Calculated properties

InP (F-43m), ordered alloy with Te on 1 of 8 P sites, neutral In8P7Te cell of symmetry F-43m | DFT-r2SCAN (remark: good to about 1 Å³) | volume change per Te atom (from the pure host): 24.2 Å³